WCoP [Pnma], r2SCAN structure, axes b < a < c / r²SCAN + spin-orbit coupling + Boltzmann transport with a constant mean free path (remark: the same calculation in r2SCAN missed its lab check; the mean Hall coefficient's sign depends on the scattering that is assumed; so anisotropic that a polycrystal's value can lie far from the mean) / initial slope dρ_H/dB of the ordinary Hall resistivity for B ∥ a at 295 K (negative if electron-like) 2.53 ×10⁻¹⁰ m³/C / ordinary R$_{H}$ (B ∥ b, B → 0, 295 K) -4.37 ×10⁻¹⁰ m³/C / normal Hall coefficient at 295 K in a weak magnetic field parallel to c (negative for n-type conduction) -1.52 ×10⁻¹⁰ m³/C / direction-averaged ordinary low-field Hall coefficient R$_{H}$ at 295 K (negative for electrons) -1.12 ×10⁻¹⁰ m³/C
TlLi [Pm$\bar{3}$m, cubic], r2SCAN lattice parameters and atomic positions / r²SCAN + Boltzmann transport with a constant mean free path (remark: this method missed its lab check; the bands' parts of the mean Hall coefficient nearly cancel, so unequal scattering could change even its sign) / initial slope dρ_H/dB of the ordinary Hall resistivity at 295 K (negative if electron-like) -0.111 ×10⁻¹⁰ m³/C
LuCu4Al8 [I4/mmm], r2SCAN structure / LAK + Boltzmann transport with a constant mean free path (remark: the same calculation in r2SCAN missed its lab check; a component's sign depends on the scattering that is assumed) / initial slope dρ_H/dB of the ordinary Hall resistivity for B ∥ a at 295 K (negative if electron-like) 2.01 ×10⁻¹⁰ m³/C / normal Hall coefficient at 295 K in a weak magnetic field parallel to c (negative for n-type conduction) -1.10 ×10⁻¹⁰ m³/C / direction-averaged ordinary low-field Hall coefficient R$_{H}$ at 295 K (negative for electrons) 0.976 ×10⁻¹⁰ m³/C
Hg$_{3}$Sr [P6$_{3}$/mmc, hexagonal], r2SCAN lattice parameters and atomic positions / r²SCAN + Boltzmann transport with a constant mean free path (remark: this method missed its lab check; a component's sign depends on the scattering that is assumed) / initial slope dρ_H/dB of the ordinary Hall resistivity for B ∥ a at 295 K (negative if electron-like) -3.36 ×10⁻¹⁰ m³/C / normal Hall coefficient at 295 K in a weak magnetic field parallel to c (negative for n-type conduction) 1.79 ×10⁻¹⁰ m³/C / direction-averaged ordinary low-field Hall coefficient R$_{H}$ at 295 K (negative for electrons) -1.64 ×10⁻¹⁰ m³/C
Re$_{2}$LaSi$_{2}$ [Imma, orthorhombic], r2SCAN-relaxed structure, a < b < c / LAK + Boltzmann transport with a constant mean free path (remark: the same calculation in r2SCAN missed its lab check; a component's sign depends on the scattering that is assumed; so anisotropic that a polycrystal's value can lie far from the mean) / initial slope dρ_H/dB of the ordinary Hall resistivity for B ∥ a at 295 K (negative if electron-like) -6.07 ×10⁻¹⁰ m³/C / ordinary R$_{H}$ (B ∥ b, B → 0, 295 K) 3.61 ×10⁻¹⁰ m³/C / normal Hall coefficient at 295 K in a weak magnetic field parallel to c (negative for n-type conduction) -0.772 ×10⁻¹⁰ m³/C / direction-averaged ordinary low-field Hall coefficient R$_{H}$ at 295 K (negative for electrons) -1.08 ×10⁻¹⁰ m³/C
InNi$_{2}$Y$_{2}$ [Cmmm, orthorhombic], r²SCAN geometry, c < a < b setting / PBEsol + Boltzmann transport with a constant mean free path (remark: the same calculation in r2SCAN missed its lab check; a component's sign depends on the scattering that is assumed; so anisotropic that a polycrystal's value can lie far from the mean) / initial slope dρ_H/dB of the ordinary Hall resistivity for B ∥ a at 295 K (negative if electron-like) -2.55 ×10⁻¹⁰ m³/C / ordinary R$_{H}$ (B ∥ b, B → 0, 295 K) 0.538 ×10⁻¹⁰ m³/C / normal Hall coefficient at 295 K in a weak magnetic field parallel to c (negative for n-type conduction) 0.210 ×10⁻¹⁰ m³/C / direction-averaged ordinary low-field Hall coefficient R$_{H}$ at 295 K (negative for electrons) -0.602 ×10⁻¹⁰ m³/C
V3CP [Cmcm], r2SCAN structure, axes a < c < b / LAK + Boltzmann transport with a constant mean free path (remark: the same calculation in r2SCAN missed its lab check; so anisotropic that a polycrystal's value can lie far from the mean) / initial slope dρ_H/dB of the ordinary Hall resistivity for B ∥ a at 295 K (negative if electron-like) -4.53 ×10⁻¹⁰ m³/C / ordinary R$_{H}$ (B ∥ b, B → 0, 295 K) -1.23 ×10⁻¹⁰ m³/C / normal Hall coefficient at 295 K in a weak magnetic field parallel to c (negative for n-type conduction) -0.523 ×10⁻¹⁰ m³/C / direction-averaged ordinary low-field Hall coefficient R$_{H}$ at 295 K (negative for electrons) -2.09 ×10⁻¹⁰ m³/C
SrPtGe3 [I4mm], r2SCAN structure / HSE06 + Boltzmann transport with a constant relaxation time (remark: the same calculation in r2SCAN missed its lab check on Hall coefficients for a constant mean free path) / initial slope dρ_H/dB of the ordinary Hall resistivity for B ∥ a at 295 K (negative if electron-like) 2.29 ×10⁻¹⁰ m³/C / normal Hall coefficient at 295 K in a weak magnetic field parallel to c (negative for n-type conduction) 5.16 ×10⁻¹⁰ m³/C / direction-averaged ordinary low-field Hall coefficient R$_{H}$ at 295 K (negative for electrons) 3.25 ×10⁻¹⁰ m³/C
AuLaSb [P6$_{3}$/mmc, hexagonal], r2SCAN lattice parameters and atomic positions / r²SCAN + Boltzmann transport with a constant relaxation time (remark: this method missed its lab check on Hall coefficients for a constant mean free path; without dispersion, so weakly bound layers or chains may lie too far apart; its Fermi surface is small, so slight doping could change this greatly) / initial slope dρ_H/dB of the ordinary Hall resistivity for B ∥ a at 295 K (negative if electron-like) 150 ×10⁻¹⁰ m³/C / normal Hall coefficient at 295 K in a weak magnetic field parallel to c (negative for n-type conduction) 218 ×10⁻¹⁰ m³/C / direction-averaged ordinary low-field Hall coefficient R$_{H}$ at 295 K (negative for electrons) 173 ×10⁻¹⁰ m³/C
Cd$_{2}$SrGe$_{2}$ [I4/mmm, tetragonal], r2SCAN lattice parameters and atomic positions / r²SCAN + Boltzmann transport with a constant mean free path (remark: this method missed its lab check; the mean Hall coefficient's sign depends on the scattering that is assumed; the bands' parts of the mean Hall coefficient nearly cancel, so unequal scattering could change even its sign) / initial slope dρ_H/dB of the ordinary Hall resistivity for B ∥ a at 295 K (negative if electron-like) -0.985 ×10⁻¹⁰ m³/C / normal Hall coefficient at 295 K in a weak magnetic field parallel to c (negative for n-type conduction) -0.305 ×10⁻¹⁰ m³/C / direction-averaged ordinary low-field Hall coefficient R$_{H}$ at 295 K (negative for electrons) -0.758 ×10⁻¹⁰ m³/C
lanthanum bismuthide [Fm$\bar{3}$m, cubic], r2SCAN lattice parameters and atomic positions / PBEsol + Boltzmann transport with a constant mean free path (remark: the same calculation in r2SCAN missed its lab check; without dispersion, so weakly bound layers or chains may lie too far apart; the mean Hall coefficient's sign depends on the scattering that is assumed) / initial slope dρ_H/dB of the ordinary Hall resistivity at 295 K (negative if electron-like) -26.2 ×10⁻¹⁰ m³/C
BePd$_{2}$ [I4/mmm, tetragonal], r2SCAN lattice parameters and atomic positions / HSE06 + Boltzmann transport with a constant relaxation time (remark: the same calculation in r2SCAN missed its lab check on Hall coefficients for a constant mean free path; a component's sign depends on the scattering that is assumed) / initial slope dρ_H/dB of the ordinary Hall resistivity for B ∥ a at 295 K (negative if electron-like) -0.764 ×10⁻¹⁰ m³/C / normal Hall coefficient at 295 K in a weak magnetic field parallel to c (negative for n-type conduction) -0.292 ×10⁻¹⁰ m³/C / direction-averaged ordinary low-field Hall coefficient R$_{H}$ at 295 K (negative for electrons) -0.607 ×10⁻¹⁰ m³/C
Chevrel-phase Mo$_{3}$Te$_{4}$, r2SCAN lattice parameters and atomic positions / r²SCAN + Boltzmann transport with a constant mean free path (remark: this method missed its lab check; the mean Hall coefficient's sign depends on the scattering that is assumed; the bands' parts of the mean Hall coefficient nearly cancel, so unequal scattering could change even its sign) / initial slope dρ_H/dB of the ordinary Hall resistivity for B ∥ a at 295 K (negative if electron-like) -33.5 ×10⁻¹⁰ m³/C / normal Hall coefficient at 295 K in a weak magnetic field parallel to c (negative for n-type conduction) 68.1 ×10⁻¹⁰ m³/C / direction-averaged ordinary low-field Hall coefficient R$_{H}$ at 295 K (negative for electrons) 0.359 ×10⁻¹⁰ m³/C
Hf$_{3}$Ge$_{2}$ [P4/mbm, tetragonal], r2SCAN lattice parameters and atomic positions / PBEsol + Boltzmann transport with a constant mean free path (remark: the same calculation in r2SCAN missed its lab check; a component's sign depends on the scattering that is assumed) / initial slope dρ_H/dB of the ordinary Hall resistivity for B ∥ a at 295 K (negative if electron-like) 1.98 ×10⁻¹⁰ m³/C / normal Hall coefficient at 295 K in a weak magnetic field parallel to c (negative for n-type conduction) 2.26 ×10⁻¹⁰ m³/C / direction-averaged ordinary low-field Hall coefficient R$_{H}$ at 295 K (negative for electrons) 2.08 ×10⁻¹⁰ m³/C
silver antimony telluride [R$\bar{3}$m, rhombohedral], r2SCAN lattice parameters and atomic positions / PBEsol + Boltzmann transport with a constant relaxation time (remark: the same calculation in r2SCAN missed its lab check on Hall coefficients for a constant mean free path; without dispersion, so weakly bound layers or chains may lie too far apart; the lattice has imaginary phonons at 295 K in one or more functionals; the mean Hall coefficient's sign depends on the scattering that is assumed) / initial slope dρ_H/dB of the ordinary Hall resistivity for B ∥ a at 295 K (negative if electron-like) -9.57 ×10⁻¹⁰ m³/C / normal Hall coefficient at 295 K in a weak magnetic field parallel to c (negative for n-type conduction) -5.71 ×10⁻¹⁰ m³/C / direction-averaged ordinary low-field Hall coefficient R$_{H}$ at 295 K (negative for electrons) -8.29 ×10⁻¹⁰ m³/C
ZrAuGa [P-6m2], r2SCAN structure / PBEsol + Boltzmann transport with a constant mean free path (remark: the same calculation in r2SCAN missed its lab check; the mean Hall coefficient's sign depends on the scattering that is assumed) / initial slope dρ_H/dB of the ordinary Hall resistivity for B ∥ a at 295 K (negative if electron-like) -14.6 ×10⁻¹⁰ m³/C / normal Hall coefficient at 295 K in a weak magnetic field parallel to c (negative for n-type conduction) 18.6 ×10⁻¹⁰ m³/C / direction-averaged ordinary low-field Hall coefficient R$_{H}$ at 295 K (negative for electrons) -3.51 ×10⁻¹⁰ m³/C